{"formula": "Sc5SeS5", "sg": "P-1", "case": "(010) surface, 5.5 Å film", "xc": "DFT-PBEsol", "E_surf [J/m2]": 1.67}
{"formula": "Ag2AuSr", "sg": "#160", "case": "(11-20) surface, 4.7-Å-thick slab", "xc": "DFT-PBEsol", "E_surf [J/m2]": 0.81}
{"formula": "HgNaRb2F6", "sg": "#87", "case": "(100) surface, 12.3-Å-thick slab", "xc": "DFT-HSE06", "remark": "doubtful: it includes the strain energy of another functional's geometry", "E_surf [J/m2]": 0.28}
{"formula": "Al2ZnBa2", "sg": "#71", "case": "(010) surface, 13.7-Å-thick slab", "xc": "HISS+SOC", "remark": "doubtful: it includes the strain energy of another functional's geometry", "E_surf [J/m2]": 0.70}
{"formula": "Rb2NiBr5", "sg": "I4mm", "case": "(100) surface, 14.9 Å film", "xc": "MACE-MPA-0 (machine-learned potential)", "E_surf [J/m2]": 0.08}
{"formula": "Ba2Si3O8", "sg": "P21/c", "case": "(001) surface, 13.9 Å film", "xc": "vdW-DF2", "remark": "doubtful: it includes the strain energy of another functional's geometry", "E_surf [J/m2]": 1.22}
{"formula": "SrI2", "sg": "Pbca", "case": "(010) surface, 15.2 Å film", "xc": "PBEsol+D3(BJ)", "remark": "doubtful: it includes the strain energy of another functional's geometry", "E_surf [J/m2]": 0.39}
{"formula": "RhCsSe2", "sg": "#160", "case": "(11-20) surface, 5.8-Å-thick slab", "xc": "DFT-r2SCAN", "E_surf [J/m2]": 0.50}
{"formula": "Ag5IrSc6", "sg": "#65", "case": "(010) surface, 14.3-Å-thick slab", "xc": "DFT-PBEsol", "E_surf [J/m2]": 1.26}
{"formula": "fluorite-type RaF2", "case": "(111) surface, 11.0-Å-thick slab", "xc": "r2SCAN+SOC", "E_surf [J/m2]": 0.31}
{"formula": "Al4NiLa2Ge2", "sg": "#139", "case": "(100) surface, 4.2-Å-thick slab", "xc": "DFT (LDA)", "remark": "doubtful: it includes the strain energy of another functional's geometry", "E_surf [J/m2]": 1.35}
{"formula": "SrBaO2", "sg": "#187", "case": "(11-20) surface, 7.3-Å-thick slab", "xc": "MACE-MPA-0 (machine-learned potential)", "E_surf [J/m2]": 0.62}
{"formula": "MnPdCaGe2", "sg": "#119", "case": "(100) surface, 8.3-Å-thick slab", "xc": "r2SCAN+rVV10", "remark": "doubtful: it includes the strain energy of another functional's geometry", "E_surf [J/m2]": 1.42}
{"formula": "IrNb8", "sg": "#69", "case": "(001) surface, 13.7-Å-thick slab", "xc": "PET-OMAD-S (machine-learned potential)", "E_surf [J/m2]": 2.40}
{"formula": "AlFeGe", "sg": "#129", "case": "(001) surface, 21.9-Å-thick slab", "xc": "DFT-HSE06", "remark": "doubtful: it includes the strain energy of another functional's geometry", "E_surf [J/m2]": 1.47}
{"formula": "Al2In", "sg": "#164", "case": "(11-20) surface, 6.0-Å-thick slab", "xc": "PET-OMAD-S (machine-learned potential)", "E_surf [J/m2]": 0.63}
{"formula": "ScCaSb", "sg": "#139", "case": "(100) surface, 8.9-Å-thick slab", "xc": "SevenNet-0 (machine-learned potential)", "E_surf [J/m2]": 0.66}
{"formula": "Al2Ga4Ag2Mg3", "sg": "#164", "case": "(0001) surface, 12.2-Å-thick slab", "xc": "DFT (LDA)", "remark": "doubtful: it includes the strain energy of another functional's geometry", "E_surf [J/m2]": 0.83}
{"formula": "Hf2S3", "sg": "C2/m", "case": "(010) surface, 21.2 Å film", "xc": "WC", "remark": "doubtful: it includes the strain energy of another functional's geometry", "E_surf [J/m2]": 0.78}
{"formula": "GaTi", "sg": "#141", "case": "(001) surface, 19.2-Å-thick slab", "xc": "DFT-PBEsol", "E_surf [J/m2]": 1.58}
{"formula": "W2NbTa", "sg": "#123", "case": "(110) surface, 11.3-Å-thick slab", "xc": "HSEsol+SOC", "remark": "doubtful: it includes the strain energy of another functional's geometry", "E_surf [J/m2]": 3.32}
{"formula": "InAu3Y3Mg2", "sg": "#38", "case": "(010) surface, 19.5-Å-thick slab", "xc": "DFT-PBEsol", "E_surf [J/m2]": 1.44}
{"formula": "In3P2As", "sg": "#31", "case": "(100) surface, 10.5-Å-thick slab", "xc": "DFT-r2SCAN", "E_surf [J/m2]": 0.66}
{"formula": "Bi4Y5S", "sg": "#87", "case": "(001) surface, 9.2-Å-thick slab", "xc": "r2SCAN+SOC", "remark": "doubtful: it includes the strain energy of another functional's geometry", "E_surf [J/m2]": 0.51}
{"formula": "PdCoP", "sg": "#129", "case": "(100) surface, 3.6-Å-thick slab", "xc": "DFT-HSE06", "remark": "doubtful: it includes the strain energy of another functional's geometry", "E_surf [J/m2]": 1.78}
{"formula": "GaIrSc", "sg": "#62", "case": "(001) surface, 15.0-Å-thick slab", "xc": "r2SCAN+SOC", "remark": "doubtful: it includes the strain energy of another functional's geometry", "E_surf [J/m2]": 1.98}
{"formula": "In4GaAsSb4", "sg": "I-4m2", "case": "(100) surface, 4.5 Å film", "xc": "DFT-PBEsol", "E_surf [J/m2]": 0.40}
{"formula": "IrNaRb2Cl6", "sg": "#164", "case": "(11-20) surface, 7.0-Å-thick slab", "xc": "BLYP", "remark": "doubtful: it includes the strain energy of another functional's geometry", "E_surf [J/m2]": 0.14}
{"formula": "post-perovskite MgGeO3", "case": "(110) surface, 5.4-Å-thick slab", "xc": "DFT-PBEsol", "E_surf [J/m2]": 1.25}
{"formula": "PdIr2Fe", "sg": "#166", "case": "(11-20) surface, 4.0-Å-thick slab", "xc": "DFT-PBEsol", "E_surf [J/m2]": 2.83}
{"formula": "Ca3Ir2B", "sg": "C2/c", "case": "(110) surface, 12.2 Å film", "xc": "DFT-HSE06", "remark": "doubtful: it includes the strain energy of another functional's geometry", "E_surf [J/m2]": 0.90}
{"formula": "MoW3V3", "sg": "#2", "case": "(001) surface, 12.1-Å-thick slab", "xc": "DFT (LDA)", "remark": "doubtful: it includes the strain energy of another functional's geometry", "E_surf [J/m2]": 4.01}